First-principles data

1. Rb2TaNbO6 (Fm-3m): DFT-PBEsol VRH shear modulus G 127.6 GPa, aggregate Young's modulus Y (VRH) 313.9 GPa, elastic stiffness constant C11 412.0 GPa, elastic stiffness constant C12 84.85 GPa, elastic stiffness constant C44 108.0 GPa
2. ScTaSbP (P-6m2): PET-OMat-S (machine-learned potential) VRH shear modulus G 42.90 GPa, aggregate Young's modulus Y (VRH) 113.7 GPa, elastic stiffness constant C11 140.4 GPa, elastic stiffness constant C12 87.53 GPa, elastic stiffness constant C13 92.44 GPa, elastic stiffness constant C33 151.7 GPa
3. Cd3SnTe4 (Pm-3m): PET-OMat-S (machine-learned potential) VRH shear modulus G 20.54 GPa, aggregate Young's modulus Y (VRH) 52.88 GPa, Poisson's ratio (Voigt–Reuss–Hill average) 0.287, isotropic aggregate V_P 3.192 km s⁻¹, polycrystalline transverse sound velocity 1.745 km s⁻¹, Debye characteristic temperature from elastic data 187.0 K
4. Ga3NPAs (P3m1): PET-MAD-S 1.6 (machine-learned potential) VRH shear modulus G 49.25 GPa, aggregate Young's modulus Y (VRH) 125.5 GPa, elastic stiffness constant C11 155.2 GPa, elastic stiffness constant C12 62.32 GPa, elastic stiffness constant C13 49.06 GPa, elastic stiffness constant C33 203.9 GPa
5. InAlAsBi (P3m1): optB88-vdW (remark: doubtful) VRH shear modulus G 20.62 GPa, aggregate Young's modulus Y (VRH) 53.22 GPa, elastic stiffness constant C11 71.42 GPa, elastic stiffness constant C12 34.04 GPa, elastic stiffness constant C13 19.89 GPa, elastic stiffness constant C33 91.30 GPa
6. InSc2N3 (I4/mmm): DFT-PBE VRH shear modulus G 122.3 GPa, aggregate Young's modulus Y (VRH) 300.2 GPa, elastic stiffness constant C11 372.9 GPa, elastic stiffness constant C12 69.44 GPa, elastic stiffness constant C13 116.7 GPa
7. YPtBi (F-43m): DFT-r2SCAN VRH shear modulus G 45.78 GPa, aggregate Young's modulus Y (VRH) 118.6 GPa, elastic stiffness constant C11 157.1 GPa, elastic stiffness constant C12 66.44 GPa, elastic stiffness constant C44 46.10 GPa, Poisson's ratio (Voigt–Reuss–Hill average) 0.295
8. Ga2AlNAs2 (Imm2): MACE-MPA-0 (machine-learned potential) VRH shear modulus G 36.64 GPa, aggregate Young's modulus Y (VRH) 94.66 GPa